DFT results

formula & system & theory & remark & result \\
\hline
adsorbed SiF2N(CH3)2 on Si-terminated tetragonal MoSi2(112) & - & rev-vdW-DF2 & - & shortest N–Si bond length between adsorbate and surface 1.93 Å; shortest Si–Mo bond length between adsorbate and surface 2.48 Å; shortest Si-Si bond length at the adsorbate/surface interface 2.62 Å; C-N bond length of the adsorbed species 1.49 Å; N-Si bond length of the adsorbed species 1.90 Å; largest Si-F bond length inside the adsorbate 1.63 Å \\
tmeda adsorbed on Si-terminated CoSi2(111) precovered with 16.1 Si per nm² & 1.12 nm² cell, tmeda: tetramethylethylenediamine & rev-vdW-DF2 & - & shortest N–Si bond length between adsorbate and surface 2.10 Å; largest C-N bond length inside the adsorbate 1.50 Å; d_C–C of the adsorbed species 1.52 Å \\
SiN(C(CH3)(NCH(CH3)2))(CH(CH3)2) on Si-terminated NiSi2(111) & - & rev-vdW-DF2 & - & shortest N–Si bond length between adsorbate and surface 1.92 Å; shortest Si–Ni bond length between adsorbate and surface 2.26 Å; shortest Si-Si bond length at the adsorbate/surface interface 2.33 Å; largest C-C bond length inside the adsorbate 1.53 Å; largest C-N bond length inside the adsorbate 1.50 Å; N-Si bond length of the adsorbed species 1.79 Å \\
NH3* on NiSi(010) (Ni/Si termination, cell with b < a < c) & - & rev-vdW-DF2 & - & shortest N–Si bond length between adsorbate and surface 1.97 Å; largest N-H bond length inside the adsorbate 1.04 Å \\
SiIN(CH3)2 adsorbate on (021)-oriented C49 TiSi2 terminated by its Si plane (lattice constants a < c < b) & - & rev-vdW-DF2 & - & shortest N–Si bond length between adsorbate and surface 2.00 Å; shortest Si-Si bond length at the adsorbate/surface interface 2.37 Å; shortest Si–Ti bond length between adsorbate and surface 2.52 Å; largest C-N bond length inside the adsorbate 1.49 Å; N-Si bond length of the adsorbed species 1.89 Å; Si-I bond length of the adsorbed species 2.51 Å \\
tmeda adsorbed on Co/Si-terminated CoSi(100) precovered with 15.4 Si per nm² & 1.56 nm² cell, tmeda: tetramethylethylenediamine & rev-vdW-DF2 & the surface itself rearranges; an adsorbed state may be short-lived; the layer is metastable & shortest N–Si bond length between adsorbate and surface 2.18 Å; largest C-N bond length inside the adsorbate 1.49 Å; d_C–C of the adsorbed species 1.53 Å \\
CH3NH on the Si-terminated (10-12) surface of NbSi2 & - & rev-vdW-DF2 & - & shortest N–Si bond length between adsorbate and surface 1.81 Å; shortest N–Nb bond length between adsorbate and surface 2.31 Å; C-H bond length of the adsorbed species 1.10 Å; C-N bond length of the adsorbed species 1.48 Å; N-H bond length of the adsorbed species 1.03 Å \\
NH2 adsorbed on amorphous SiO2 with 4.1 F per nm² & coverage 0.69 per nm², intact & r2SCAN+rVV10 & one small patch, and a learned potential made the glass; the surface is metastable, as it has a lower form & shortest bond from adsorbate N to surface Si 1.97 Å; smallest H-acceptor separation among adsorbate-donated N-H···F hydrogen bonds 2.04 Å; largest adsorption-induced change in N-H bond length -0.009 Å \\
Me-amd adsorbed on Si-terminated MnP-type RhSi(011) (axes b < a < c) & Me-amd: N,N'-dimethylacetamidinate & rev-vdW-DF2 & - & shortest N–Si bond length between adsorbate and surface 1.86 Å; largest C-N bond length inside the adsorbate 1.48 Å; d_C–C of the adsorbed species 1.51 Å \\
adsorbed NO on Si-terminated tetragonal WSi2(112) & - & rev-vdW-DF2 & the surface itself rearranges & shortest N–Si bond length between adsorbate and surface 1.76 Å; shortest O–Si bond length between adsorbate and surface 1.73 Å; N-O bond length of the adsorbed species 1.46 Å \\
trisilylamine adsorbed on bare Si0.5Ge0.5(100), with buckled dimers (p(2×2)) & associative (non-dissociative) adsorption at 0.82 nm⁻² & r2SCAN+rVV10 & one random arrangement of the alloy; at best metastable, as a reacted form is lower in r2SCAN+rVV10 & shortest bond from adsorbate N to surface Si 1.97 Å; largest adsorption-induced change in Si-N bond length 0.107 Å; largest adsorption-induced change in Si-H bond length -0.015 Å \\
SiH(NMe2)3 adsorbed on bare Si(100), with buckled dimers (p(2×2)) & associative (non-dissociative) adsorption at 0.85 nm⁻² & r2SCAN+rVV10 & at best metastable, as a reacted form is lower in r2SCAN+rVV10 & shortest bond from adsorbate N to surface Si 2.00 Å; largest adsorption-induced change in Si-N bond length 0.124 Å; largest adsorption-induced change in C-N bond length 0.057 Å; largest adsorption-induced change in Si-H bond length -0.027 Å \\
SiN(CH3)2 adsorbed on Si-terminated Mo3Si(110) & - & rev-vdW-DF2 & - & shortest N–Si bond length between adsorbate and surface 1.94 Å; shortest Si-Si bond length at the adsorbate/surface interface 2.41 Å; shortest Si–Mo bond length between adsorbate and surface 2.53 Å; largest C-N bond length inside the adsorbate 1.48 Å; N-Si bond length of the adsorbed species 2.00 Å \\
SiHN(CH3)2 on CsCl-type RuSi(110) terminated by both Ru and Si & - & rev-vdW-DF2 & - & shortest N–Si bond length between adsorbate and surface 2.00 Å; shortest Si–Ru bond length between adsorbate and surface 2.39 Å; shortest Si-Si bond length at the adsorbate/surface interface 2.60 Å; C-N bond length of the adsorbed species 1.48 Å; N-Si bond length of the adsorbed species 1.88 Å; Si-H bond length of the adsorbed species 1.51 Å \\
N adatom on Mo(110) precovered with 16.9 Si atoms per nm² & 1.12 nm² of surface per periodic cell & rev-vdW-DF2 & - & shortest N–Si bond length between adsorbate and surface 1.75 Å \\